Computed values

Crystal  Symmetry  Theory  Formation energy per atom [eV atom⁻¹]
K2Ba3Hf2O5ClF5  P4/nmm  r2SCAN meta-GGA  -3.60
CsTi$_3$O$_6$  Immm, no. 71  r2SCAN+rVV10  -3.17